| Crystal | Symmetry | Case | Theory | Remark | Result | measured |
|---|---|---|---|---|---|---|
| RbLaS2 | R-3m, rhombohedral | uniaxial strain ∥ [0001]: +1.6%, transverse dimensions constant | PBE+D3(BJ) | - | directionally averaged hole effective mass (harmonic mean) 0.716 mₑ; strain energy per atom 1.504 meV atom⁻¹; axial stress under uniaxial loading (tensile positive) 0.987 GPa | - |
| RbAu3S2 | C2/m, monoclinic | -0.75% strain applied along the [010] axis | DFT-PBE | doubtful | directionally averaged hole effective mass (harmonic mean) 1.470 mₑ | - |
| LiGeTaO5 | C2/c, monoclinic | +2.4% strain applied along the [010] axis | DFT-PBE | doubtful | directionally averaged hole effective mass (harmonic mean) 3.528 mₑ | - |
| LiAsO3 | R-3c | +1.5% biaxial strain in the (0001) plane, other dimensions held | RPBE | doubtful | directionally averaged hole effective mass (harmonic mean) 1.647 mₑ | - |
| carbon (C) | Fd-3m, cubic | pressure: 6 GPa | DFT-r2SCAN | - | directionally averaged hole effective mass (harmonic mean) 0.320 mₑ | C (diamond, Fd-3m) at ambient pressure: hole mass = 1.1 m_e (300 K) |
| HfWO5 | Pmn21 | -1% biaxial strain in the (100) plane | DFT-r2SCAN | doubtful | directionally averaged hole effective mass (harmonic mean) 1.829 mₑ | - |
| ordered MoS1.5Se0.5 | - | sheet, uniaxially strained by +0.75% along a shortest lattice vector | SCAN | - | directionally averaged hole effective mass (harmonic mean) 2.698 mₑ | - |
| Ga4Al2P5Sb | Cm, monoclinic | ε_biax = +0.8% in the (010) plane | DFT-PBEsol | - | directionally averaged hole effective mass (harmonic mean) 0.195 mₑ; strain energy per atom 1.302 meV atom⁻¹; average in-plane stress (σ_xx + σ_yy)/2 (tensile > 0) 1.307 GPa | - |
| yttrium sesquioxide (Y2O3) | R-3c, rhombohedral | ε_biax = -1.6% in the (11-20) plane | DFT-PBE | doubtful | directionally averaged hole effective mass (harmonic mean) 1.786 mₑ | - |
| Al3PAsSb | Imm2, orthorhombic | - | DFT-PBE | - | directionally averaged hole effective mass (harmonic mean) 0.235 mₑ; G_Hill 37.11 GPa; polycrystalline Young's modulus (Hill) 93.41 GPa; Voigt-Reuss-Hill Poisson ratio ν_VRH 0.258; hardness (Vickers, empirical estimate) 5.604 GPa | - |
| WMoO4 | P-6m2 | - | DFT-PBE | - | directionally averaged hole effective mass (harmonic mean) 0.508 mₑ | - |
| BIn2N3 | P3m1, trigonal | - | DFT-PBE | - | directionally averaged hole effective mass (harmonic mean) 0.175 mₑ | - |
| Ge3SO6 | Cmcm, orthorhombic | pressure: 2 GPa | DFT (LDA) | doubtful | directionally averaged hole effective mass (harmonic mean) 2.302 mₑ | - |
| SnZnSe2 | - | sheet | DFT-r2SCAN | - | directionally averaged hole effective mass (harmonic mean) 0.255 mₑ | - |
| lead zirconate titanate 50/50 (Pb2ZrTiO6) | Pmm2, orthorhombic | - | DFT (LDA) | doubtful | directionally averaged hole effective mass (harmonic mean) 0.497 mₑ | - |
| MgZn2O3 | Cm, monoclinic | under biaxial strain of +3.6% in the (100) plane, other dimensions fixed | DFT (LDA) | - | directionally averaged hole effective mass (harmonic mean) 0.651 mₑ | - |
| gamma-phosphorus(V) nitride | - | ε_biax = -1.2% in the (001) plane | DFT-PBEsol | - | directionally averaged hole effective mass (harmonic mean) 1.002 mₑ; strain energy per atom 5.008 meV atom⁻¹; average in-plane stress (σ_xx + σ_yy)/2 (tensile > 0) -7.084 GPa | - |
| NiAs-type magnesium telluride | P63/mmc, hexagonal | ε_biax = -2% in the (10-10) plane | DFT-PBEsol | - | directionally averaged hole effective mass (harmonic mean) 0.280 mₑ; strain energy per atom 6.276 meV atom⁻¹; average in-plane stress (σ_xx + σ_yy)/2 (tensile > 0) -1.964 GPa | - |
| Ba3BPO7 | P63mc, hexagonal | - | DFT-r2SCAN | doubtful | directionally averaged hole effective mass (harmonic mean) 2.033 mₑ | - |
| ordered SrSe0.25S0.75 | Pm-3m, cubic | - | DFT-PBEsol | - | directionally averaged hole effective mass (harmonic mean) 0.462 mₑ; G_Hill 33.08 GPa; polycrystalline Young's modulus (Hill) 81.59 GPa; c11 118.4 GPa; c12 17.28 GPa | - |
| α-trisilicon tetranitride | P31c, trigonal | under biaxial strain of +1.5% in the (0001) plane, other dimensions fixed | GFN1-xTB (tight binding) | doubtful | directionally averaged hole effective mass (harmonic mean) 2.548 mₑ | - |
| Al5InWO12 | P1, triclinic | - | DFT-PBE | doubtful | directionally averaged hole effective mass (harmonic mean) 3.379 mₑ | - |
| alpha-silver antimony disulfide | C2/c, monoclinic | - | DFT-PBE | doubtful | directionally averaged hole effective mass (harmonic mean) 1.151 mₑ | - |
| PbGe3SSe3 | R3m, rhombohedral | - | DFT-PBEsol | - | directionally averaged hole effective mass (harmonic mean) 0.256 mₑ | - |
| cubic boron monoarsenide | F-43m, cubic | - | DFT-r2SCAN | - | directionally averaged hole effective mass (harmonic mean) 0.217 mₑ | - |
| sodium metagermanate (Na2GeO3) | Cmc21, orthorhombic | pressure: 15 GPa | AM05 | - | directionally averaged hole effective mass (harmonic mean) 2.955 mₑ | - |
| NaAsNCl | R3m, rhombohedral | - | DFT-r2SCAN | - | directionally averaged hole effective mass (harmonic mean) 0.703 mₑ | - |
| Janus SnSSe | P3m1 | +1.5% biaxial strain in the (0001) plane, other dimensions held | MS2 | - | directionally averaged hole effective mass (harmonic mean) 0.601 mₑ | - |
| Ga3Al2N5 | R3m | - | BLYP+D3(BJ) | - | directionally averaged hole effective mass (harmonic mean) 0.578 mₑ | - |
| Mn2HfSnO6 | R3, rhombohedral | - | DFT-PBE | doubtful | directionally averaged hole effective mass (harmonic mean) 3.889 mₑ | - |
| Ge4SSe2Te | Pm, monoclinic | +4.5% strain applied along the [001] axis | rev-vdW-DF2 | doubtful | directionally averaged hole effective mass (harmonic mean) 0.567 mₑ | - |
| PbSrTi2O6 | Fm-3m | - | PBE+U | doubtful | directionally averaged hole effective mass (harmonic mean) 1.411 mₑ | - |